First-principles data

| Crystal | System | Theory | Remark | Defect transition level above the valence band of Si0.5Ge0.5 for charge +2 → +1, without lattice relaxation after the transition [eV] | Relaxation energy after the vertical transition from charge +2 to +1 [eV] | Mass-weighted distortion ΔQ (+2/+1) [amu^½ Å] |
|---|---|---|---|---|---|---|
| Si vacancy near the pseudomorphic Si0.5Ge0.5/Si(001) interface | 0.7 Å into the Si from interface 1, at a site bonded to 1 Ge + 3 Si | HSE | one site in one model; one charge is only metastable; this method missed its lab check | -0.29 | 0.11 | 3.1 |